Computed values

Compound & Space group & Functional & Crystal density [g/cm3] & Formation energy ΔEcp relative to the most competing phases [meV/atom] & Cohesive energy [eV per atom] \\
\hline
Cs4Sn2S5 & Cm & r2SCAN meta-GGA & 3.55 & 17 & 3.32 \\
NaMoF6 & Fm-3m & r2SCAN meta-GGA & 2.69 & -35 & 4.34 \\
monoclinic KSi2As2 & C2/m & r2SCAN meta-GGA & 3.28 & 13 & 3.55 \\
tetragonal AcTeI & P4/nmm & r²SCAN+rVV10 & 7.24 & 106 & 4.38 \\